| formula | space group | case | theory | remark | substitution energy [eV] |
|---|---|---|---|---|---|
| LaYPt2 | No. 38 | substitutional Ca on the La site, 1 of 6 replaced | optB88-vdW | doubtful: it includes the strain energy of another functional's geometry | 0.28 |
| alpha-cadmium diphosphide | - | substitutional Ir on the Cd site, 1 of 16 replaced | AM05 | doubtful: it includes the strain energy of another functional's geometry | 1.14 |
| chalcopyrite ZnGeAs2 | I-42d | Ag substituting for Ge, 1 in 8 | DFT-r2SCAN | - | 2.02 |
| BaCa | No. 166 | substitutional Sr on the Ca site, 1 of 16 replaced | vdW-DF2 | doubtful: it includes the strain energy of another functional's geometry | -0.09 |
| RaCdSbF | No. 129 | substitutional Se on the Sb site, 1 of 8 replaced | PET-MAD-S 1.6 (machine-learned potential) | - | -0.78 |
| La8CoCu2 | No. 12 | substitutional Ni on the Cu site, 1 of 6 replaced | DFT-r2SCAN | - | -0.35 |
| HfSbS4 | - | substitutional P on the S site (next to 2 Hf and 1 Sb) in a sheet, 1 of 24 replaced | SevenNet-l3i5 (machine-learned potential) | - | 1.66 |
| In6N2P3As | No. 8 | substitutional Te on the As site, 1 of 4 replaced | mBEEF | doubtful: it includes the strain energy of another functional's geometry | 0.05 |
| NiSeO4 (nickel(II) selenate) | No. 63 | substitutional Te on the Se site, 1 of 6 replaced | DFT-r2SCAN | doubtful: two programs disagree under PBEsol | -0.39 |
| CaZn4Ge3 | No. 123 | substitutional Al on the Ge site (5-fold site), 1 of 12 replaced | DFT-r2SCAN | - | 0.09 |
| Co3NiSi8 | P4/mmm | Mn substituting for Co (site 1 of 2), 1 in 12 | SevenNet-l3i5 (machine-learned potential) | - | 0.17 |
| Mg5Y3 | Cmmm | Ca substituting for Mg (site 3 of 3), 1 in 20 | SG4 | doubtful: it includes the strain energy of another functional's geometry | 0.77 |
| TiMoS2Se2 | No. 156 | substitutional Cl on the S site (next to 3 Ti), 1 of 8 replaced | r2SCAN+D3(BJ) | - | -0.61 |
| A15 Nb3Si | - | substitutional vanadium on the Nb site, 1 of 24 replaced | DFT-r2SCAN | - | 0.13 |
| Ca2Y3S6 | No. 12 | substitutional Cl on the S site (site 2 of 2), 1 of 18 replaced | DFT (LDA) | doubtful: it includes the strain energy of another functional's geometry | 0.42 |
| Mg3HgS4 | No. 65 | substitutional As on the S site (next to 2 Hg and 4 Mg), 1 of 16 replaced | DFT-PBEsol | - | 2.31 |
| A15 V3Ir | - | substitutional Sb on the Ir site, 1 of 8 replaced | DFT-HSE06 | - | 2.26 |
| SrBi2O4 | R-3m | Ge substituting for Bi, 1 in 8 | r2SCAN+rVV10 | - | -1.31 |
| PtAg3 | Pm-3m | Mg substituting for Ag, 1 in 24 | r2SCAN+D3(BJ) | - | -1.46 |
| SiSSe | No. 2 | substitutional Cl on the S site, 1 of 12 replaced | r2SCAN+rVV10 | doubtful: it includes the strain energy of another functional's geometry | 0.85 |
| Rh5Ge7 | No. 107 | substitutional Pb on the Ge site (site 1 of 3), 1 of 21 replaced | r2SCAN+SOC | doubtful: it includes the strain energy of another functional's geometry | 0.86 |
| Sb3AsS6 | - | substitutional Se on the S site (site 4 of 6) in a sheet, 1 of 18 replaced | DFT-HSE06 | doubtful: it relaxed to a cell whose proportions differ from the given one's by over 8% | 0.07 |
| Zr2Sn3S5Se5 | No. 156 | substitutional I on the Se site (site 5 of 5), 1 of 15 replaced | r2SCAN+D3(BJ) | - | 0.26 |
| LaScB2O6 | No. 148 | substitutional Sr on the La site, 1 of 4 replaced | MACE-MPA-0 (machine-learned potential) | - | 2.25 |